First-principles data

compound & space group & method & remark & result \\
\hline
CoH$_2$Na$_2$O$_6$P$_2$ & #19 & r2SCAN+U and HSE06 & signs depend on the cell's orientation & piezoelectric strain coefficient (d14) 2.1 pC/N; piezoelectric strain coefficient (d25) 2.0 pC/N; piezoelectric strain coefficient (d36) -0.1 pC/N \\
MgZn3W4O16 & P2 & r2SCAN meta-GGA & signs depend on the cell's orientation & piezoelectric strain coefficient (d34) -4.4 pC/N; piezoelectric strain coefficient (d36) -3.1 pC/N \\
O$_9$P$_2$Se$_2$ & #9 & r2SCAN meta-GGA & signs depend on the cell's orientation & piezoelectric strain coefficient (d11) -5.0 pC/N; piezoelectric strain coefficient (d12) 14.0 pC/N; piezoelectric strain coefficient (d13) -3.3 pC/N; piezoelectric strain coefficient (d15) -15.7 pC/N; piezoelectric strain coefficient (d24) -1.9 pC/N; piezoelectric strain coefficient (d26) -7.6 pC/N \\
Ge$_2$O$_7$S & #31 & r2SCAN+rVV10 and r2SCAN & signs depend on the cell's orientation & piezoelectric strain coefficient (d15) 9.3 pC/N; piezoelectric strain coefficient (d24) 16.5 pC/N; piezoelectric strain coefficient (d31) -4.5 pC/N; piezoelectric strain coefficient (d32) -4.1 pC/N; piezoelectric strain coefficient (d33) 10.5 pC/N \\
Zr2RuPdSb2 & I-42d & r2SCAN meta-GGA & signs depend on the cell's orientation & piezoelectric strain coefficient (d14) 5.2 pC/N; piezoelectric strain coefficient (d36) 7.3 pC/N \\
Ba3Fe3TaSi2O14 & P321 & r2SCAN+U and HSE06 & signs depend on the cell's orientation & piezoelectric strain coefficient (d11) -6.8 pC/N; piezoelectric strain coefficient (d14) 2.2 pC/N \\
BBrO$_3$Pb$_2$ & #150 & r2SCAN meta-GGA & signs depend on the cell's orientation & piezoelectric strain coefficient (d11) 1.4 pC/N; piezoelectric strain coefficient (d14) -7.8 pC/N \\
NbO$_{25}$Ta$_9$ & #82 & r2SCAN meta-GGA & signs depend on the cell's orientation & piezoelectric strain coefficient (d14) -0.2 pC/N; piezoelectric strain coefficient (d15) -1.7 pC/N; piezoelectric strain coefficient (d31) -0.6 pC/N; piezoelectric strain coefficient (d36) -1.5 pC/N \\